Compound & Space group & Theory & Maximum absolute local magnetic moment on Mn (atomic-sphere integration) [Bohr magnetons] \\
\hline
Li2MnGeCl6 & R3 & HSE & 4.49 \\